r2SCAN meta-GGA gives orthorhombic Mg₅TiIr₆ (Immm, No. 71) a formation energy of -0.52 eV atom⁻¹.

DFT (PBEsol) predicts that Sb at the P position in orthorhombic BaInP (Pnma, No. 62) (on 1 of 8 sublattice sites) has a density of states N(E) averaged over approximately EF ± 0.4 eV of 0.204 states/eV per atom.